Calculated properties

SOGGA11 gives CaIrCuSi₂ (space group #119) an energy of formation of -0.6 eV/atom. HSE06 predicts that Bi₂GeS (space group #122) has an energy of formation of 0.3 eV/atom. r²SCAN+D3(BJ) gives TiPt₂S₂Se₄ (space group #156) an energy of formation of -0.8 eV/atom. MACE-MPA-0 (machine-learned potential) predicts that Ag₄NiAu (space group #123) has an energy of formation of 0.1 eV/atom. PET-MAD-S 1.6 (machine-learned potential) predicts that PtPb2 (space group Fm-3m) has an energy of formation of -0.3 eV/atom. r2SCAN gives ScAgTe₂ (space group #164) an energy of formation of -0.9 eV/atom. LDA gives Cd₂MnI₂Cl₄ (space group #12) an energy of formation of -1.1 eV/atom. HSE06 predicts that Cs3Rb5Te4 (space group Pm) has an energy of formation of -1.1 eV/atom. LDA predicts that TaCr2N (space group Cmmm) (remark: doubtful: it includes the strain energy of another functional's geometry) has an energy of formation of -0.6 eV/atom. PBEsol+D3(BJ) predicts that Ba₂OS (space group #166) (remark: doubtful: it includes the strain energy of another functional's geometry) has an energy of formation of -2.4 eV/atom. LDA gives ScPt₂Zn (space group #139) an energy of formation of -1.0 eV/atom. PET-MAD-S 1.6 (machine-learned potential) predicts that Au3NbTe4 (space group P-43m) has an energy of formation of -0.3 eV/atom. LDA gives Mg₂CdZnO₄ (space group #160) (remark: doubtful: it includes the strain energy of another functional's geometry) an energy of formation of -2.3 eV/atom. vdW-DF predicts that Cs2RbInF6 (space group R-3) has an energy of formation of -3.1 eV/atom. revTPSS gives tantala (Ta₂O₅) (space group #65) (input structure in space group P2/m) (remark: doubtful: it includes the strain energy of another functional's geometry) an energy of formation of -2.7 eV/atom. As measured, Ta2O5 (phase not stated) has a formation enthalpy of -2091.6 kJ/mol (298 K). r2SCAN predicts that Hf₃Se₂ (space group #139) (remark: doubtful: it includes the strain energy of another functional's geometry) has an energy of formation of -1.1 eV/atom. r²SCAN+D3(BJ) gives KRb₃Zn₂Se₄ (space group #8) an energy of formation of -1.2 eV/atom. r²SCAN+SOC gives HfTa₂W₃ (space group #35) an energy of formation of 0.1 eV/atom. MACE-MPA-0 (machine-learned potential) predicts that Sr₂SbBr (space group #123) has an energy of formation of -1.5 eV/atom. LDA gives Cd₆SeTe₃S₂ (space group #5) (remark: doubtful: it includes the strain energy of another functional's geometry) an energy of formation of -0.4 eV/atom. MACE-MPA-0 (machine-learned potential) predicts that In₂Al₃N₄Sb (space group #8) (remark: doubtful: it relaxed to a cell whose proportions differ from the given one's by over 8%) has an energy of formation of -0.5 eV/atom. MS2 gives Ga₄N₃Sb (space group #6) (remark: doubtful: it includes the strain energy of another functional's geometry) an energy of formation of -0.1 eV/atom. r2SCAN predicts that ScInN₂ (space group #10) has an energy of formation of -1.0 eV/atom. r²SCAN+D3(BJ)-ATM gives RbIrS₂ (space group #166) an energy of formation of -0.9 eV/atom. BEEF-vdW gives Na₂AgAsSe₄ (space group #82) an energy of formation of -0.5 eV/atom. r2SCAN predicts that LaZn₂GaAl (space group #44) has an energy of formation of -0.5 eV/atom. HSE06 gives Cu₂HgSiSeTe₃ (space group #8) an energy of formation of -0.3 eV/atom. PET-MAD-S 1.6 (machine-learned potential) predicts that HfTi₂Pt₄Bi₄ (space group #121) has an energy of formation of -0.6 eV/atom. PET-OMAD-S (machine-learned potential) gives Cd₅STe₄ (space group #119) an energy of formation of -0.4 eV/atom. PET-OMat-S (machine-learned potential) gives Li₆AsP (space group #187) an energy of formation of -0.7 eV/atom. r²SCAN+D3(BJ) gives CaLa₂Hg₃ (space group #123) an energy of formation of -0.6 eV/atom. SG4 gives FrK2F3 (space group P-3m1) an energy of formation of -2.6 eV/atom.